According to DFT-PBEsol, the (110) face of HfY₂N₃ (space group I4/mmm, no. 139) (9.5 Å slab) (remark: doubtful) has a work function Φ of 1.98 eV.
According to SG4, the (11-20) surface of NiBiTe (space group P3m1) (4.0 Å film) has a work function Φ of 4.45 eV.
According to BLYP, the (110) surface of Hf4Pd (space group I4/mmm) (4.5 Å film) has a work function Φ of 3.01 eV.
According to HSE12, the (100) face of CuTi₅ (space group Cmmm, no. 65) (6.0 Å slab) has a work function Φ of 3.81 eV.
According to hybrid DFT (HSE06), the (100) face of GaNi₂Ca₂C (space group Immm, no. 71) (4.0 Å slab) has a work function Φ of 3.45 eV.
According to hybrid DFT (HSE06), the (001) face of Au₂PdMg₈ (space group Immm, no. 71) (18.7 Å slab) has a work function Φ of 3.83 eV.
According to DFT (r2SCAN), the (101̄1) face of AlB2-type magnesium diboride (space group P6/mmm, no. 191) (6.3 Å slab) has a work function Φ of 3.72 eV.
At the HSE12 level, the (110) surface of Pd5Ag4Zn (space group P4/mmm) (8.0 Å film) shows a work function Φ of 4.60 eV.
At the rVV10 level, a nanosheet of WTa₄Se₁₀ (space group Cm, no. 8) (2L) shows a work function Φ of 5.42 eV.
According to vdW-DF-C09, a thin (001)-oriented layer of InAgSr₃ (film thickness ca. 11 Å, Miller indices {110} in the underlying tetragonal lattice, Sn substitution at the outermost In positions) has a work function Φ of 2.14 eV.
According to r²SCAN+rVV10, the (100) surface of beta-WB (space group Cmcm) (9.5 Å film) has a work function Φ of 4.86 eV.
At the DFT-PBEsol level, the (010) face of Ga₃Co₂La₃ (space group C2/m, no. 12) (10.9 Å slab) shows a work function Φ of 3.42 eV.